First-principles data

We ran EAM (force field) on intermetallic Pt$_{2}$CuAl (P4/mmm) (uniaxial [001] strain of +3.6%) (remark: doubtful: it relaxed to a cell whose proportions differ from the given one's by over 8%; without LO-TO splitting) and found that its top optical phonon is 295 cm⁻¹.